DFT results

Within HSE06, a (110)-oriented slab of ScZrPtPd (thickness ≈ 9 Å, Ag substituted for the outermost Pd) is found to have an electron work function of 3.78 eV.

P_S (site 1 of 2) in a sheet of Pt₃TeS₄Se (substituted fraction x = 1/16) was studied in r2SCAN+SOC (remark: doubtful), where its electron work function equals 5.10 eV.

Within PBEsol, the (101̄0) surface plane of TlCoCl₃ (thallium cobalt trichloride) (P6₃/mmc) (film 17.6 angstroms in thickness) is found to have an electron work function of 5.19 eV.

Within HSEsol, the (100) surface of Zr5Cu2Al (I4/mmm) (4.3 Å film) is found to have an electron work function of 3.53 eV.

Within r2SCAN, YAu₂Ga₂(100) surface (P4/nmm) (film 10.6 angstroms in thickness) is found to have an electron work function of 4.46 eV.

Ti₂PtAl₃(101̄0) surface (P6₃/mmc) (film 13.4 angstroms in thickness) was studied in HSE06 (remark: doubtful), where its electron work function equals 3.96 eV.

Ta₂NbWC₂(112̄0) surface (P3m1) (film 7.7 angstroms in thickness) was studied in LDA, where its electron work function equals 4.01 eV.

A 2D slab of W₂ReS₅Se (Cm) (thickness of 2 layers) was studied in rev-vdW-DF2 (remark: doubtful), where its electron work function equals 4.31 eV.

Within HSE06, PtNi₅(110) surface (P4/mmm) (film 10.9 angstroms in thickness) is found to have an electron work function of 4.57 eV.

AuGa(110) surface (Pnma) (film 4.7 angstroms in thickness) was studied in LDA, where its electron work function equals 4.75 eV.

Within r2SCAN, Nb₅AlSn₂(101) surface (I4/mcm) (film 4.6 angstroms in thickness) is found to have an electron work function of 4.09 eV.

Within PBEsol, a neutral Si-on-Te antisite in a sheet of Si2Te3 (30-atom cell) is found to have an electron work function of 4.54 eV.